Calculated properties

Ti₃Nb₂In₂ (space group C2/m, #12) by r²SCAN -> mean Bader basin volume V_Bader of Ti 13.3 Å³, mean Bader basin volume V_Bader of Nb 20.8 Å³, mean Bader basin volume V_Bader of In 24.1 Å³
KTl2Cu2F7 (space group I4/mmm) by r2SCAN+U -> convex hull distance ΔE_hull 15 meV atom⁻¹, calculated density 6.40 g/cm³, E_form (SOC) -2.088 eV per atom
Zr₂RuB₆ (space group Pbam, #55) by r²SCAN -> density of states at the Fermi energy 0.21 per eV per atom
Al₂CrS₄ (space group Imma, #74) by r²SCAN -> average net Bader charge per Al atom 2.34 e, average net Bader charge per Cr atom 1.26 e, average net Bader charge per S atom -1.49 e
Na₆PtF₁₂ (space group P1̄, #2) by r²SCAN -> electron DOS mass m_de 17 mₑ, effective density of states at the conduction band edge at 300 K 1.8e+21 per cm³, gap to the next-higher conduction band in the same spin channel 0.30 eV, hole effective mass 33 mₑ, density-of-states mass m_d* for holes 19 mₑ, effective density of states at the valence band edge at 300 K 2e+21 per cm³
KBeAs (space group P-6m2) by r²SCAN -> average electron effective mass 0.52 mₑ
Y₈CuAg₂ (space group Cm, #8) by r²SCAN -> Y 4d projected DOS at the Fermi level (states/eV per Y atom) 0.88, Cu 3d projected DOS at the Fermi level (states/eV per Cu atom) 0.066, Ag 4d projected DOS at the Fermi level (states/eV per Ag atom) 0.059
Sr₃Al₂HfO₈ (space group P3̄m1, #164) by r²SCAN -> electric field gradient V_zz at Al -3.64 ×10²¹ V/m², electric field gradient asymmetry η at the aluminum nucleus 0.00, Al quadrupolar coupling constant C_Q (absolute value) 12.9 MHz, highest Al NQR frequency 3.87 MHz, electric field gradient V_zz at Hf -8.83 ×10²¹ V/m², electric field gradient asymmetry η at the hafnium nucleus 0.00